PBEsol predicts that BaPt3Cu2 (space group P6/mmm) (+1.2% uniaxial strain parallel to [0001]) has a density of states N(E) averaged over approximately EF ± 0.2 eV of 0.491 states/eV per atom, a strain-induced change in total energy of 0.976 meV atom⁻¹ and a uniaxial stress (tension positive) of 2.245 GPa.
N12 predicts that Fe4CoNi2 (space group Fmm2) has a density of states N(E) averaged over approximately EF ± 0.2 eV of 0.979 states/eV per atom, a spin polarization near the Fermi level of -32.56 % and a maximum spin magnetic moment on a single atom of 2.520 Bohr magnetons.
HSE06 predicts that Au3Cu (space group Pmmn) (remark: doubtful: the k-mesh, or the interpolation on it, may be too coarse) has a density of states N(E) averaged over approximately EF ± 0.2 eV of 0.251 states/eV per atom.
PBEsol gives ZrRuSi (space group P-62m) (+1.5% uniaxial strain parallel to [11-20]) a density of states N(E) averaged over approximately EF ± 0.2 eV of 0.477 states/eV per atom, a strain-induced change in total energy of 2.806 meV atom⁻¹ and a uniaxial stress (tension positive) of 3.903 GPa.
GAM predicts that Sr2Au2InGa5 (space group C2) has a density of states N(E) averaged over approximately EF ± 0.2 eV of 0.416 states/eV per atom.
r2SCAN gives Ag (silver) (biaxially strained by +1.5% in the (111) plane) a density of states N(E) averaged over approximately EF ± 0.2 eV of 0.260 states/eV per atom and a mean magnitude of the group velocity on the Fermi surface of 14.67 10⁵ m/s.
SCAN+rVV10 gives LuTiZr6 (space group P-6m2) a density of states N(E) averaged over approximately EF ± 0.2 eV of 0.727 states/eV per atom.
optPBE-vdW gives Zr4CuIn3 (space group P4/mmm) a density of states N(E) averaged over approximately EF ± 0.2 eV of 0.647 states/eV per atom.